| Compound | Symmetry | Case | Theory | Remark | Result |
|---|---|---|---|---|---|
| amorphous Ga2O3 | - | Ga atom (bonded to 4 O; to 5 O without the defect; 2.39 Å from the defect) at an O vacancy holding one H (charge +1; as H on metal; the missing O was bonded to 3 Ga; nearest metals Ga at 1.7 Å, Ga at 1.8 Å, Ga at 2.4 Å, Ga at 3.0 Å and Ga at 3.1 Å) | LAK on r2SCAN geometries | such values missed their lab check; a learned potential made the glass; includes a lasting rearrangement of the glass | quadrupole coupling C_Q of ⁷¹Ga -21.9 MHz |
| Cr3Si-type Zr₃Hg | - | r2SCAN lattice parameters and atomic positions | r2SCAN with spin–orbit coupling + Boltzmann transport with a constant mean free path | not checked against measurements | transverse orbital magnetoresistance Δρ/ρ (averaged over three axes, with field times mean free path at 100 T nm) 1.7 %; transverse orbital magnetoresistance Δρ/ρ (averaged over three axes, with field times mean free path at 1000 T nm) 44 %; longitudinal orbital magnetoresistance Δρ/ρ (averaged over three axes, with field times mean free path at 100 T nm) 0.88 %; longitudinal orbital magnetoresistance Δρ/ρ (averaged over three axes, with field times mean free path at 1000 T nm) 22 % |
| a-In₂O₃ | - | O atom (bonded to 3 In at 2.03 to 2.09 Å), non-defective cell, melt-quench realization 3 | LAK on r2SCAN geometries | such values missed their lab check; a learned potential made the glass | quadrupole coupling C_Q of ¹⁷O 5.38 MHz |
| amorphous SiO₂ with 4.1×10¹⁴ OH/cm² | - | inhibitor layer of 2,2,6,6-tetramethyl-3,5-heptanedione (enol) (bound by Hthd + OH* → C11H19O2* + H2O), slab cell with a surface area of 1.45 nm² | r2SCAN+rVV10 | this method missed its lab check on layers' densities and losses; one patch of a glass that a learned potential made; the full layer is unfavourable at 200 °C and 100 Pa; the slab has a lower form | reaction energy per added molecule (from 0.7 to 1.4 per nm²) 0.21 eV; reaction energy per added molecule (from 1.4 to 2.1 per nm²) 1.49 eV |
| O vacancy near the amorphous HfO₂/amorphous InGa₃Zn₂O₈ interface | - | 1.7 Å into the amorphous InGa3Zn2O8 from interface 2, total charge +1, reaction: H in the O vacancy → the vacancy + H on a nearby anion | HISS | one path at one site in one model; not checked against measurements | reaction energy (final less initial state) -0.25 eV |
| gas-phase dissociation HMe-amd → Me-amd + H | - | parent molecule: N,N'-dimethylacetamidine | PBE0-D3(BJ)//ωB97X-D3(BJ) | not checked against measurements | bond dissociation energy at 0 K 3.88 eV |
| theta-TaN | P6̄m2 | C_N center | r2SCAN | a doubtful electronic state; not checked against measurements | relaxation volume 1.6 Å³; slope of the formation energy with tensile biaxial strain in the (001) plane -80 meV/%; slope of the formation energy with tensile strain under uniaxial stress along [100] -28 meV/% |
| dissociation step *NCCHO → *HCO + *CN on the (111) facet of Cu | - | - | RPBE//rev-vdW-DF2 | - | energy of the transition state relative to the gas-phase reactant 1.11 eV |
| Cl-covered Si(001)-2×1, with one Ge atom just under the site | - | reaction SiH4(g) + Cl* → H* + SiH3Cl(g) (exchange with a surface group; the two bonds swap partners) at a surface Si atom, 2.36 nm² cell | rev-vdW-DF2//r2SCAN+rVV10 | not checked against measurements; includes a rearrangement after desorption | overall barrier (largest rise from any state to a later one, desorption included) 1.51 eV |
| RuAl | Pm3̄m | vacancy-mediated magnesium diffusion, replacing aluminum, with an aluminum-site vacancy as its partner | PBEsol on r2SCAN geometries | the same calculation in r2SCAN missed its lab check; a structure wasn't relaxed in its final electronic state; an upper bound; the vacancy wasn't relaxed in its final electronic state | activation energy of diffusion at a fixed vacancy concentration 3.16 eV |
| zinc-blende AlP | F-43m | Y on Al's site, neutral, 1e20 defects/cm³ | PBEsol (partly with r2SCAN force constants) + T-matrix and Boltzmann transport | the same calculation in r2SCAN missed its lab check; from a small supercell, whose images affect the defect strongly | mean phonon-defect scattering rate (1 THz) 1.3 ns⁻¹; mean phonon-defect scattering rate (1.5 THz) 39 ns⁻¹; mean phonon-defect scattering rate (2 THz) 300 ns⁻¹; mean phonon-defect scattering rate (3 THz) 97 ns⁻¹; mean phonon-defect scattering rate (4 THz) 77 ns⁻¹; mean phonon-defect scattering rate (6 THz) 53 ns⁻¹ |
| CO₂* decomposition into CO* and O* on molybdenum (110) precovered with 7.1 CO nm⁻² | - | lateral cell area: 1.12 nm² | RPBE//rev-vdW-DF2 | no saddle, as the path falls straight to the products | energy of the proposed path's top above the adsorbed reactant 0.01 eV; energy of the proposed path's top above the separately adsorbed products 1.47 eV |
| LaF₃(0001) | - | ligand transfer F* + BCl3 → Cl* + BFCl2, which hands Cl to a top La atom (originally bonded to 9 F), A = 1.33 nm² per surface cell | HSE06-D3(BJ)//r2SCAN+rVV10 | not checked against measurements | adsorption energy before reaction (negative if bound) -1.42 eV; reaction energy (from the separated reactants to the separated products) -0.84 eV; reaction energy (from the separated reactants to the adsorbed products, before desorption) -1.31 eV; desorption energy of the gaseous product 0.47 eV |
| polar orthorhombic (Pca21) Hf0.5Zr0.5O2 with La on 12.5% of the cation sites, Si on 6.25% of the cation sites and compensating vacancies on 3.12% of the O sites | - | stress-free, one quasi-random Hf13Zr13La4Si2O62 cell, single domain, axis 1 the long one and 3 along the polarization as counted from fluorite | r2SCAN+rVV10 | not checked against measurements | elastic constant C44 59 GPa; elastic constant C55 49 GPa; elastic constant C66 54 GPa |
| polar orthorhombic (Pca21) HfO2 with Ti on 3.12% of the cation sites | - | stress-free, one quasi-random Hf31TiO64 cell, uniform polarization reversal through the tetragonal structure | r2SCAN+rVV10 | - | mean travel of the anions relative to the cations 0.571 Å; effective charge of an anion over its travel -1.95 e |
| Ag at the coincidence interface of Cu(111) with Al-terminated α-Al2O3(0001) | - | substituting for Cu 1.7 Å from the interface plane, one solute atom per 0.72 nm², matched at 13:4 surface cells, rotated by 13.9°, Al2O3 strained by -4.2% and -4.2% | r2SCAN | not checked against measurements; an idealized interface, with no sites tried inside the Al2O3; the cell's two interfaces act on each other across the thin layer | segregation energy from a substitutional site in bulk Cu (negative if bound) 0.01 eV |